DFT results

At the LAK on r2SCAN geometries level, a Zn atom (bonded to 4 O at 1.89 to 2.05 Å) in InGaZnO₄ (amorphous, low density, 4.75 g/cm³) (defect-free, quenched sample 1) (remark: such values missed their lab check; a learned potential made the glass) shows a QCC C_Q for Zn-67 of 24.5 MHz.